First-principles data

## monoclinic Hf2S4Se2V (C2/m), 2D sheet, 1-layer
r²SCAN+D3(BJ) results
energy of cleavage: 0.37 J/m²

## hexagonal GaTe (P63/mmc), Be substituting for Ga, 1 in 16
DFT-LDA results
ΔE_sub: 0.52 eV

## rhombohedral Mg-Pd-Zn compound Mg4PdZn2 (R-3m), (0001) slab, 14.4 Å slab
HISS results
calculated band-gap energy: 0.00 eV

## monoclinic As2CdHg4I4 (P2_1), neutral missing Hg atom (site 4 of 4), 44-atom cell, chemical potentials of the pure elements
MS1 results
remark: doubtful: it includes the strain energy of another functional's geometry
defect formation enthalpy ΔHf: 2.42 eV